{"formula": "initially bare Si(100), with buckled dimers (p(2×2)), after adsorbing 5.1 HCl per nm²", "case": "removal of one surface atom as SiCl2(g), 1.18 nm² cell", "xc": "RPBE//r²SCAN+rVV10", "remark": "not checked against measurements; a rebuilt layer, which a real surface needn't reach; an upper bound", "lowest removal energy found among the sites, with any ligands supplied by the surface [eV]": 2.09}
{"formula": "initially bare Cu(100), after adsorbing 3.9 H per nm²", "case": "removal of one surface atom as CuH(g), 1.01 nm² cell", "xc": "r²SCAN+rVV10", "remark": "not checked against measurements; an upper bound", "lowest removal energy found among the sites, with any ligands supplied by the surface [eV]": 4.13}
{"formula": "rearranged form of bare monoclinic HfO2(001), after adsorbing 2.8 HCl per nm²", "case": "removal of one surface atom as H2O(g), 1.05 nm² cell", "xc": "r²SCAN+rVV10", "remark": "not checked against measurements; an upper bound", "lowest removal energy found among the sites, with any ligands supplied by the surface [eV]": 1.99}
{"formula": "F adsorbed on clean Al(111), coverage 7.3 nm⁻²", "case": "removal of one surface atom as AlF(g), 0.83 nm² cell", "xc": "r²SCAN+rVV10", "remark": "not checked against measurements; a rebuilt layer, which a real surface needn't reach; an upper bound", "lowest removal energy found among the sites, with any ligands supplied by the surface [eV]": 2.72}
{"formula": "initially bare Si0.5Ge0.5(100), with buckled dimers (p(2×2)), after adsorbing 4.9 Br per nm²", "case": "removal of one surface atom as GeBr(g), 1.23 nm² cell", "xc": "rev-vdW-DF2//r²SCAN+rVV10", "remark": "not checked against measurements; an upper bound; one random arrangement of the alloy", "lowest removal energy found among the sites, with any ligands supplied by the surface [eV]": 4.31}
{"formula": "initially bare amorphous Al2O3, after replacing 2.7 O per nm² by 2 Cl each", "case": "removal of one surface atom as AlCl3(g), 1.11 nm² cell", "xc": "RPBE//r²SCAN+rVV10", "remark": "not checked against measurements; a rebuilt layer, which a real surface needn't reach; an upper bound; one patch of a glass that a learned potential made", "lowest removal energy found among the sites, with any ligands supplied by the surface [eV]": 2.82}
{"formula": "reconstructed, initially clean β-Ga2O3(010) surface with 10.2 adsorbed H atoms per nm²", "case": "removal of one surface atom as H2O(g), 1.37 nm² cell", "xc": "RPBE//r²SCAN+rVV10", "remark": "not checked against measurements; a rebuilt layer, which a real surface needn't reach; an upper bound", "lowest removal energy found among the sites, with any ligands supplied by the surface [eV]": 0.93}